DFT results

formula & case & functional & remark & infrared intensity per cell for polarization perpendicular to the surface [km/mol] \\
\hline
(101) surface of α-cristobalite SiO2 with 4.9 Q³ silanols/nm² & band of the antisymmetric C-H stretch of CH3 bonded to C (the lower in wavenumber of 2 such; one mode per cell) at the reacting site after the step O-MoCl4* + BEt3 → O-MoEtCl3* + BEt2Cl (earlier: MoCl5 binds at O-H and loses Cl as HCl), 1.6 nm² cell & r2SCAN+rVV10 & not checked against measurements; the product may have lower forms & 0.2 \\
β-Si3N4(0001) covered with NH2 (6.0 nm⁻²) and NH (6.0 nm⁻²) & band of the wag of CH2 bonded to C and Ru (the lower in wavenumber of 2 such; one mode per cell) at the reacting site after the step Ru(dmbd)(CO)3 → Ru(dmbd)(CO)2* + CO (dmbd = 2,3-dimethylbutadiene), 1.5 nm² cell & PBEsol & not checked against measurements; the product may have lower forms & 1.7 \\
clean 2×1-reconstructed Si(001) surface & band of the bend of CH bonded to three Si (mixed with the scissor of AsH2 bonded to Si; 3 modes per cell) at the reacting site after the step AsH3(g) → AsH2* + H* (at the two atoms of one dimer (bare Si and bare C)), 2.4 nm² cell & r2SCAN+rVV10 & not checked against measurements; the product may have lower forms & 2.7 \\